Computed values

Calculations on Ta3WSi4C8 [I-4m2, tetragonal] with PET-OMAD-S (machine-learned potential) yield an incompressibility of 210 GPa. With PBEsol, we obtain for bcc rubidium an incompressibility of 3 GPa. When it is measured, the bulk modulus is 3.06 GPa. Calculations on W2CGe [P6_3/mmc, hexagonal] with MACE-MPA-0 (machine-learned potential) yield an incompressibility of 227 GPa. Calculations on Ni3Cd4 [C2/m, monoclinic] with PET-OMat-S (machine-learned potential) yield an incompressibility of 75 GPa.